DFT results

B-O5V2 by PBE+U -> density 4.06 g cm⁻³ [lab value: O5V2 (α, Pmmn): density 3.4 g/cm³]
HgSb2Se4 (C2/m) by hybrid DFT (HSE06) -> calculated E_gap 1.18 eV
CsPO3 (Pnma) by r2SCAN+rVV10 -> density 3.71 g cm⁻³, decomposition energy ΔEd (compound minus competing phases) 19 meV per atom, cohesion energy 5.05 eV atom⁻¹
BeGeYb (P4/nmm) by DFT-PBEsol -> energy to promote an f electron to empty band states (Hubbard-I limit) 0.0 eV
B9C2N9 (P3m1) by hybrid DFT (HSE06) -> calculated lowest direct bandgap 7.47 eV
CoK2O3 (Cmcm) by r2SCAN+rVV10 -> volume per atom 14.6 A^3/atom
Ag2NaS4Sb (I222) by r2SCAN+rVV10 -> volume per atom 23.3 A^3/atom
CsLiO6Os2 (P6_3/mmc) by DFT (r2SCAN) -> maximum local magnetic moment 0.84 Bohr magnetons, saturation magnetisation μ_0M_s 0.00 T, lowest energy among non-FM spin configurations, referenced to FM -104 meV per magnetic atom
LiO4Tc (P2/c) by DFT (r2SCAN) -> formation energy from the elements -1.70 eV atom⁻¹
Li4MgCo3O8 (R-3m) by r2SCAN+U -> calculated lowest direct bandgap 1.10 eV
Cs2O13Si2U3 (R-3m) by r2SCAN+U -> formation energy from the elements -3.13 eV atom⁻¹
BGe3Nb5 (P6_3/mcm) by DFT (r2SCAN) -> volume per atom 15.4 A^3/atom